SiCl4 adsorbed on α-cristobalite SiO2(101) with 4.9 Si-H per nm², coverage 0.61 per nm², intact | r2SCAN+rVV10 | net atoms-in-molecules (Bader) charge on the adsorbate 0.00 e | vacuum level shift ΔE_vac due to adsorption 0.00 eV
trigonal In4Li5 in P-3m1, geometry optimized at the r²SCAN level | DFT (r2SCAN) | average carrier speed at the Fermi level 10.2 ×10⁵ m/s
gas-phase proton-transfer reaction Al(CH3)2Cl + N2H4 → Al(NH2NH)(CH3)Cl + CH4 | transition-state theory with Eckart tunneling on ωB97M-V//ωB97X-D3(BJ) (remark: this method missed its lab check on rates) | base-10 logarithm of the limiting high-pressure rate constant k_∞ in cm³ molecule⁻¹ s⁻¹ at 100 °C -17.0 | base-10 logarithm of the limiting high-pressure rate constant k_∞ in cm³ molecule⁻¹ s⁻¹ at 200 °C -16.5 | base-10 logarithm of the limiting high-pressure rate constant k_∞ in cm³ molecule⁻¹ s⁻¹ at 300 °C -16.1 | base-10 logarithm of the limiting high-pressure rate constant k_∞ in cm³ molecule⁻¹ s⁻¹ at 400 °C -15.8
amorphous phase of In-Ga-Zn-O with 3:1:2 cation stoichiometry, O atom (bonded to 2 In and 2 Zn; 3.19 Å from the defect) at an O vacancy holding one H (charge -1; as H on metal; the missing O was bonded to 3 In and 1 Zn; nearest metals In at 1.7 Å, In at 2.1 Å, In at 2.5 Å, In at 2.7 Å and Zn at 3.7 Å) | DFT (r2SCAN) (remark: not checked against measurements; a learned potential made the glass; it may ionize in a larger cell; metals trap two of the electrons, and in HSE06 such forms are almost never as stable as charge +1; without the cell's charged background, about 0.2 eV higher per unit of positive charge; with the core hole its sign may differ) | initial-state O 1s core-level binding energy shift relative to the O average in the defect-free film -0.06 eV | change in the atom's initial-state O 1s binding energy on introducing the defect 0.12 eV